According to r²SCAN, Ag₂Sr (Imma, #74) has an average phonon frequency of the Sr atoms of 98 1/cm and an average phonon frequency of the Ag atoms of 87 1/cm.
According to r²SCAN, MgNb4O10 (P1) has an average phonon frequency of the Mg atoms of 341 1/cm, an average phonon frequency of the Nb atoms of 247 1/cm and an average phonon frequency of the O atoms of 438 1/cm.
At the r²SCAN+U level, manganese aluminate spinel shows an average phonon frequency of the Mn atoms of 227 1/cm, an average phonon frequency of the Al atoms of 415 1/cm and an average phonon frequency of the O atoms of 503 1/cm.
At the r²SCAN+rVV10 level, SeO₂ (selenium dioxide) (P2₁2₁2₁, #19) shows an average phonon frequency of the Se atoms of 235 1/cm and an average phonon frequency of the O atoms of 421 1/cm.
At the r²SCAN level, CaLa₄O₁₃Si₃ (P6₃, #173) shows an average phonon frequency of the Ca atoms of 212 1/cm, an average phonon frequency of the La atoms of 136 1/cm, an average phonon frequency of the Si atoms of 593 1/cm and an average phonon frequency of the O atoms of 443 1/cm.
At the r²SCAN level, Mn₂O₄SeSr₂ (Pnma, #62) shows an average phonon frequency of the Sr atoms of 131 1/cm, an average phonon frequency of the Mn atoms of 266 1/cm, an average phonon frequency of the O atoms of 435 1/cm and an average phonon frequency of the Se atoms of 108 1/cm.
At the r²SCAN level, B₈CuDy₂O₁₆ (P2₁/c, #14) shows an average phonon frequency of the Dy atoms of 134 1/cm, an average phonon frequency of the Cu atoms of 212 1/cm, an average phonon frequency of the B atoms of 890 1/cm and an average phonon frequency of the O atoms of 550 1/cm.
At the r²SCAN level, Bi₂ILaO₄ (P4/mmm, #123) shows an average phonon frequency of the La atoms of 140 1/cm, an average phonon frequency of the Bi atoms of 105 1/cm, an average phonon frequency of the O atoms of 354 1/cm and an average phonon frequency of the I atoms of 68 1/cm.
According to r²SCAN, Ba₂O₁₀Ru₃ (C2/m, #12) has a DOS-weighted average phonon frequency ω_av of 341 1/cm, a T_D derived from the average phonon frequency of 653 K, a maximum phonon gap width Δω_max of 34 1/cm, an energy of zero-point lattice vibrations of 63.3 meV atom⁻¹ and a specific heat at constant volume at 298 K of 0.394 J/(g K).
At the r²SCAN level, C₄CoLiO₄ (P4̄3m, #215) shows an average phonon frequency of the Li atoms of 390 1/cm, an average phonon frequency of the Co atoms of 319 1/cm, an average phonon frequency of the C atoms of 732 1/cm and an average phonon frequency of the O atoms of 433 1/cm.
At the r²SCAN level, O₁₁PbTa₄ (R32, #155) shows an average phonon frequency of the Pb atoms of 69 1/cm, an average phonon frequency of the Ta atoms of 176 1/cm and an average phonon frequency of the O atoms of 453 1/cm.
According to r²SCAN, IrKLi₆O₆ (R3̄m, #166) has an average phonon frequency of the K atoms of 126 1/cm, an average phonon frequency of the Li atoms of 468 1/cm, an average phonon frequency of the Ir atoms of 188 1/cm and an average phonon frequency of the O atoms of 421 1/cm.
At the r²SCAN level, chalcopyrite BeGeN₂ shows an average phonon frequency of the Be atoms of 617 1/cm, an average phonon frequency of the Ge atoms of 293 1/cm and an average phonon frequency of the N atoms of 636 1/cm.
According to r²SCAN, EuGe₃Pt (I4mm, #107) has an average phonon frequency of the Eu atoms of 78 1/cm, an average phonon frequency of the Pt atoms of 110 1/cm and an average phonon frequency of the Ge atoms of 156 1/cm.
At the r²SCAN+rVV10 level, HfCl₄ (hafnium tetrachloride) (P2/c, #13) shows an average phonon frequency of the Hf atoms of 122 1/cm and an average phonon frequency of the Cl atoms of 187 1/cm.
At the r²SCAN level, scheelite-type strontium chromate shows an average phonon frequency of the Sr atoms of 124 1/cm, an average phonon frequency of the Cr atoms of 447 1/cm and an average phonon frequency of the O atoms of 435 1/cm.
At the r²SCAN level, YBO3 (P-1) shows an average phonon frequency of the Y atoms of 188 1/cm, an average phonon frequency of the B atoms of 904 1/cm and an average phonon frequency of the O atoms of 489 1/cm.
According to r²SCAN+rVV10, In₂SSe₃Zn (P1, #1) has an average phonon frequency of the Zn atoms of 143 1/cm, an average phonon frequency of the In atoms of 126 1/cm, an average phonon frequency of the Se atoms of 149 1/cm and an average phonon frequency of the S atoms of 247 1/cm.
At the r²SCAN level, Se₄TiV₂ (C2/m, #12) shows an average phonon frequency of the Ti atoms of 191 1/cm, an average phonon frequency of the V atoms of 195 1/cm and an average phonon frequency of the Se atoms of 155 1/cm.
According to r²SCAN, BiRuSe (P2₁/c, #14) has an average phonon frequency of the Bi atoms of 107 1/cm, an average phonon frequency of the Ru atoms of 194 1/cm and an average phonon frequency of the Se atoms of 191 1/cm.
According to r²SCAN, Mg₂₃Sr₆ (Fm3̄m, #225) has an average phonon frequency of the Sr atoms of 86 1/cm and an average phonon frequency of the Mg atoms of 172 1/cm.
According to r²SCAN, SrZnAsO (P-3m1) has an average phonon frequency of the Sr atoms of 146 1/cm, an average phonon frequency of the Zn atoms of 155 1/cm, an average phonon frequency of the As atoms of 169 1/cm and an average phonon frequency of the O atoms of 339 1/cm.
According to r²SCAN+U, Mn₂O₇PV (Cm, #8) has an average phonon frequency of the Mn atoms of 185 1/cm, an average phonon frequency of the V atoms of 403 1/cm, an average phonon frequency of the P atoms of 629 1/cm and an average phonon frequency of the O atoms of 465 1/cm.
According to r²SCAN+rVV10, Sb₃Sr₅ (P6₃/mcm, #193) has a DOS-weighted average phonon frequency ω_av of 96 1/cm, a T_D derived from the average phonon frequency of 185 K, a maximum phonon gap width Δω_max of 0 1/cm, an energy of zero-point lattice vibrations of 17.9 meV atom⁻¹ and a specific heat at constant volume at 298 K of 0.243 J/(g K).
At the r²SCAN level, Ca₃CrN₃ (Cmcm, #63) shows an average phonon frequency of the Ca atoms of 213 1/cm, an average phonon frequency of the Cr atoms of 311 1/cm and an average phonon frequency of the N atoms of 431 1/cm.
According to r²SCAN+rVV10, La3ZrSb5 (P63/mcm) has an average phonon frequency of the La atoms of 101 1/cm, an average phonon frequency of the Zr atoms of 155 1/cm and an average phonon frequency of the Sb atoms of 108 1/cm.
According to r²SCAN+U, LiCo(SO₄)F (lithium cobalt fluorosulfate) (P1̄, #2) has an average phonon frequency of the Li atoms of 364 1/cm, an average phonon frequency of the Co atoms of 206 1/cm, an average phonon frequency of the S atoms of 688 1/cm, an average phonon frequency of the O atoms of 516 1/cm and an average phonon frequency of the F atoms of 306 1/cm.
According to r²SCAN+rVV10, tetragonal TlSe (I4/mcm) has an average phonon frequency of the Tl atoms of 58 1/cm and an average phonon frequency of the Se atoms of 117 1/cm.
According to r²SCAN, FeIr₃ (Pm3̄m, #221) has an average phonon frequency of the Fe atoms of 197 1/cm and an average phonon frequency of the Ir atoms of 131 1/cm.
At the r²SCAN+rVV10 level, CsDyS₂ (R3̄m, #166) shows an average phonon frequency of the Cs atoms of 66 1/cm, an average phonon frequency of the Dy atoms of 107 1/cm and an average phonon frequency of the S atoms of 220 1/cm.
According to r²SCAN+rVV10, LaAu₃(CN)₆·3H₂O (P6₃/mcm, #193) has an average phonon frequency of the La atoms of 135 1/cm, an average phonon frequency of the Au atoms of 83 1/cm, an average phonon frequency of the C atoms of 698 1/cm, an average phonon frequency of the O atoms of 380 1/cm, an average phonon frequency of the N atoms of 542 1/cm and an average phonon frequency of the H atoms of 1621 1/cm.
At the r²SCAN+U level, maricite sodium iron phosphate shows an average phonon frequency of the Na atoms of 220 1/cm, an average phonon frequency of the Fe atoms of 192 1/cm, an average phonon frequency of the P atoms of 638 1/cm and an average phonon frequency of the O atoms of 503 1/cm.